Compound; Space group; Theory; Result
MoZnF6; R-3; DFT-PBEsol; "cell parameter a 5.153 Å; cell parameter along the c axis 13.93 Å; density ρ 4.283 g cm⁻³; avg. NN distance rNN 1.963 Å"
BaSbSe2F; P21/c; r2SCAN+D3(BJ); "cell parameter a 14.17 Å; b-axis length 6.287 Å; cell parameter along the c axis 6.214 Å; density ρ 5.239 g cm⁻³; avg. NN distance rNN 2.595 Å; cell angle beta (conventional cell) 92.91 °"